{"compound": "F2 Hg1 In2", "space_group": "#139", "method": "DFT (r2SCAN)", "nearest neighbours (In–F) [Å]": 2.43, "nearest neighbours (Hg–In) [Å]": 3.43}
{"compound": "ordered Sr1.5Ca0.5Sb", "space_group": "#71", "method": "r²SCAN+rVV10", "nearest neighbours (Sr–Sb) [Å]": 3.34, "nearest neighbours (Ca–Sb) [Å]": 3.39}
{"compound": "S2 Tb1 Tl1", "space_group": "#166", "method": "r²SCAN+rVV10", "nearest neighbours (Tb–S) [Å]": 2.76, "nearest neighbours (Tl–S) [Å]": 3.21}
{"compound": "Rh2 Ru1 Zr5", "space_group": "#55", "method": "DFT (r2SCAN)", "nearest neighbours (Zr–Rh) [Å]": 2.79, "nearest neighbours (Zr–Ru) [Å]": 2.80}
{"compound": "As4 Ca2 Fe1 Ni3", "space_group": "#115", "method": "DFT (r2SCAN)", "nearest neighbours (Ni–As) [Å]": 2.36, "nearest neighbours (Fe–As) [Å]": 2.44, "nearest neighbours (Ca–As) [Å]": 3.13}
{"compound": "CsNp3O9", "space_group": "P-1", "method": "r²SCAN+U", "nearest neighbours (Np–O) [Å]": 1.91, "nearest neighbours (Cs–O) [Å]": 3.49}
{"compound": "Li1 Ni1 O12 P4", "space_group": "#9", "method": "r²SCAN+U", "nearest neighbours (P–O) [Å]": 1.46, "nearest neighbours (Ni–O) [Å]": 1.87, "nearest neighbours (Li–O) [Å]": 1.88}
{"compound": "Ag3 In2 La1", "space_group": "#12", "method": "DFT (r2SCAN)", "nearest neighbours (Ag–Ag) [Å]": 2.77, "nearest neighbours (Ag–In) [Å]": 2.78, "nearest neighbours (La–Ag) [Å]": 3.25}